Computed values

According to optB88-vdW//r²SCAN+rVV10, the reaction HfCl4 → HfCl3* + Cl* at a full inhibitor layer of pivalic acid (bound by tBuCOOH → C5H9O2* + ½ H2; 3.8 per nm²) on bare Ru(0001) slab (surface cell area 1.57 nm²) (remark: not checked against measurements) has an energy of the adsorbed products relative to the separated reactants of -1.25 eV.
At the rev-vdW-DF2 level, the BC(a) → B(a) + C(a) bond-breaking step on the Mo(110) slab (remark: not checked against measurements) shows a surface reaction energy ΔE, each adsorbate in its own cell of 0.44 eV.
According to RPBE//r²SCAN+rVV10, the reaction benzotriazole → C6H4N3* + H* (by N-H scission) on bare Cu(111) slab (surface cell area 0.88 nm²) (remark: not checked against measurements) has an energy of the adsorbed products relative to the separated reactants of 0.20 eV.
According to rev-vdW-DF2, the reaction CH4* → CH3* + H* on Al-terminated θ-CuAl2(001) precovered with 4.1 CH3 per nm² (supercell area of 1.46 nm²) (remark: not checked against measurements; the surface itself rearranges) has a surface reaction energy ΔE, each adsorbate in its own cell of 0.20 eV.
At the rev-vdW-DF2 on r²SCAN+rVV10 geometries level, the reaction Si-O + HCl → Si-Cl + H-O of one molecule with one Si-O bond in fluorinated silica glass (SiOF) at 7 at.% F (simulated as Si36F8O68) (at one 1.59 Å bond picked as typical, with the attacked Si bonded to 1 F and 3 O, and the leaving O to 2 Si at an angle of 153° to the bond) (remark: the same calculation in r2SCAN+rVV10 missed its lab check on reaction energies; the glass is a bond-switching model; the attacked bond doesn't fully break) shows a ΔEr with respect to the isolated gas molecule and the empty glass host (exothermic if < 0) of 0.98 eV.
At the RPBE//rev-vdW-DF2 level, the surface reaction CH3CHC(ads) + O(ads) → CH2CHC(ads) + OH(ads) on Co(0001) (remark: not checked against measurements) shows a surface reaction energy ΔE, each adsorbate in its own cell of 0.58 eV.
At the rev-vdW-DF2 level, the reaction acac* → CH3C(O)CHC(CH2)O* + H* on Sc/Si-terminated ScSi(010) (axes c < a < b) (acac: acetylacetonate) (remark: not checked against measurements; the program warned about an electronic state) shows a surface reaction energy ΔE, each adsorbate in its own cell of -0.48 eV.
At the rev-vdW-DF2//r²SCAN+rVV10 level, the reaction HCOOH → O2CH* + H* (by O-H scission, opening one of the surface's Si-O bonds) on methylated a-SiO2 (SiOCH model) with 2.8 Si-CH3 and 1.4 OH per nm² (surface cell area 1.45 nm²) (remark: not checked against measurements; one patch of a glass that a learned potential made; the slab may have a lower form) shows an energy of the adsorbed products relative to the separated reactants of 0.29 eV.
According to r²SCAN on r²SCAN+rVV10 geometries, the reaction Si-CH3 + HBr → Si-Br + CH4 of one molecule with one Si-CH3 bond in organosilicate glass (SiCOH) with two methyl groups to three Si (modelled as Si27C18O45H54) (at one 1.83 Å bond picked for a low transition state, with the attacked Si bonded to 3 O and 1 C, and the leaving C to 3 H and 1 Si at angles of 110°, 110° and 113° to the bond) (remark: the same calculation in r2SCAN+rVV10 missed its lab check on reaction energies; the glass is a bond-switching model) has a reaction energy E_rxn (w.r.t. the isolated molecule and bare glass, by-product outgassed, negative if downhill) of -0.93 eV.
At the rev-vdW-DF2//r²SCAN+rVV10 level, the reaction Hf(NMe2)4 → Hf(NMe2)3* + NMe2* (Hf(NMe2)4 = tetrakis(dimethylamido)hafnium) at a full inhibitor layer of ethanol (bound by EtOH + OH* → C2H5O* + H2O; 3.4 per nm²), less one molecule per cell, on amorphous MoO3 with 4.1 × 10¹⁴ OH/cm² (model of Mo native oxide) (surface cell area 1.46 nm²) (remark: not checked against measurements; a structure isn't fully relaxed; its electronic state is in doubt; one patch of a glass that a learned potential made; other bonds change too) shows an energy of the adsorbed products relative to the separated reactants of -1.87 eV.
At the RPBE//r²SCAN+rVV10 level, the reaction BH2* → BH* + H* (decomposition of an adsorbed fragment; the group's H moves to a surface Ge atom that is bonded to its site, and its B atom bonds to a surface Ge atom that is bonded to its site) at neighbouring atoms of two dimers in one row (Ge-BH2 and Ge-H) on Ge(001) 2×1 surface without co-adsorbates (2.56 nm² supercell) (remark: not checked against measurements; other bonds change too; the surface rearranged as it relaxed) shows a ΔE_rxn of 0.39 eV.
At the r²SCAN+rVV10//rev-vdW-DF2 level, the reaction Si3H8* + F* → SiH3SiH2SiH2* + HF* on Ru/Si-terminated CsCl-type RuSi(110) (remark: not checked against measurements; an adsorbate has partly split) shows a surface reaction energy ΔE, each adsorbate in its own cell of 1.13 eV.
At the optB88-vdW//rev-vdW-DF2 level, SiCl2SiCl3(ads) → SiCl3(ads) + SiCl2(ads) on C49-TiSi2(021) (Si termination, a < c < b) (remark: not checked against measurements) shows a surface reaction energy ΔE, each adsorbate in its own cell of -0.51 eV.
According to rev-vdW-DF2, the reaction hfac* → CHC(CF3)O* + CF3CO* on Ir(211) (hfac: hexafluoroacetylacetonate) (remark: not checked against measurements) has a surface reaction energy ΔE, each adsorbate in its own cell of -0.48 eV.
According to optB88-vdW//r²SCAN+rVV10, the reaction O-H* + RuCpEt(CO)2 → O-Ru(C5H5)(CO)2* + C2H6 (RuCpEt(CO)2 = dicarbonyl(cyclopentadienyl)(ethyl)ruthenium) on TiN(111) with a full monolayer of O at the next-layer N lattice sites and 1/3 ML H bonded to O (surface cell area 0.93 nm²) (remark: not checked against measurements; a structure isn't fully relaxed; the gaseous product is hardly bound there) has an energy of the adsorbed products relative to the separated reactants of -0.24 eV.
At the r²SCAN+rVV10 level, the reaction H2 → H* + H* (with one H going to the surface's O) on (2×1)-O/W(110) with 1/2 ML of O at 3-fold sites (surface cell area 1.13 nm²) (remark: not checked against measurements) shows an energy of the adsorbed products relative to the separated reactants of -0.19 eV.
At the rev-vdW-DF2 level, the reaction cyclo[CH2CH2CH2CH2CH2]* → cyclo[CH2CH2CH2CH2CH]* + H* on Al/Sc-terminated Al3Sc(111) (remark: not checked against measurements) shows a surface reaction energy ΔE, each adsorbate in its own cell of 0.11 eV.
According to r²SCAN+rVV10//rev-vdW-DF2, the surface reaction RhH(PF3)2_ads → Rh(PF3)2_ads + H_ads on single-crystal Rh(111) (remark: this method puts whole depositions too far uphill; a bond is so stretched that an adsorbate may be little more than its pieces; a ligand is bound by another atom than usual; the slab's lower magnetic state isn't used) has a surface reaction energy ΔE, each adsorbate in its own cell of 0.16 eV.
At the optB88-vdW//r²SCAN+rVV10 level, the reaction [C8H17S]* + MoO2Cl2 → Cl* + [C8H17S]MoO2Cl at a full inhibitor layer of 1-octanethiol (bound by OctSH + OH* → C8H17S* + H2O; 4.5 per nm²) on a-Al2O3 with an OH site density of 7.2 sites/nm² (surface cell area 1.11 nm²) (remark: not checked against measurements; one patch of a glass that a learned potential made; the slab has a lower form) shows an energy of the adsorbed products relative to the separated reactants of -0.93 eV and an overall reaction energy, separated reactants to separated products of 0.66 eV.
According to HSE06-D3(BJ)//r²SCAN+rVV10, the etch step HF(g) → F (on 2 Hf) + H (on 1 O) (HF splitting its H-F bond, starting over Hf and O) on clean m-HfO2(001) (1.06 nm² supercell) (remark: not checked against measurements; the surface is metastable, as it has a lower form) has a ΔE_rxn (separated reactants → product) of -1.70 eV.
At the HSE06-D3(BJ)//r²SCAN+rVV10 level, the reaction Br* + H* → HBr(g) (recombinative desorption) at two bonded surface atoms (Si-Br and Si-H) on otherwise H-saturated Si(110) (1.25 nm² supercell) (remark: not checked against measurements) shows a reaction energy ΔEr to the isolated products of 3.17 eV, a ΔE_rxn (adsorbed products, before desorption) of 2.77 eV and a product desorption energy of 0.40 eV.
At the rev-vdW-DF2 level, Al(CH3)2I(a) → Al(CH3)2(a) + I(a) on the Al-terminated (110) face of Al3Ta (remark: this method puts whole depositions too far uphill) shows a surface reaction energy ΔE, each adsorbate in its own cell of 0.26 eV.
At the RPBE//rev-vdW-DF2 level, the reaction Ir(C2H4)2(Cp)* → Ir(C2H4)2* + (Cp)* on Al/Ir-terminated IrAl(110) (remark: this method puts whole depositions too far uphill) shows a surface reaction energy ΔE, each adsorbate in its own cell of -1.17 eV.
According to r²SCAN+rVV10//rev-vdW-DF2, the reaction CHNH* → HCN* + H* on Mo/N-terminated β-Mo2N(001) (remark: not checked against measurements) has a surface reaction energy ΔE, each adsorbate in its own cell of 0.04 eV.